Calculated properties

When the (010) surface of Ta3CN2 [Amm2] (18.3 Å film) is calculated with DFT-PBE, the work function is 4.49 eV.
When the (11-20) surface of AgAlTe$_{2}$ (silver aluminum telluride) [R-3m] (6.1 Å thick film) is calculated with DFT-r2SCAN, the work function is 4.49 eV.
When the (001) surface of TiAl2 [I41/amd] (18.1 Å film) is calculated with DFT-PBE, the work function is 4.43 eV.
When the (010) surface of TaNbP$_{2}$ (tantalum niobium phosphide) [Pc] (14.1 Å thick film) is calculated with DFT-PBEsol, the work function is 4.07 eV.
We ran DFT-PBE on the (110) surface of TiWSi$_{4}$ (titanium tungsten silicide) [F222] (6.0 Å thick film) and found that its work function is 4.39 eV.
When a (11-20) film of CoAg (about 8 Å thick, with Pd for the outermost Ag) is calculated with DFT-PBEsol, the work function is 4.63 eV.
When the (11-20) surface of Au3AgIn [P3m1] (4.6 Å film) is calculated with DFT-r2SCAN, the work function is 4.73 eV.
When an ultrathin sheet of MoReS$_{3}$Se [Pm] (3 ML) is calculated with rVV10 (remark: doubtful), the work function is 4.40 eV.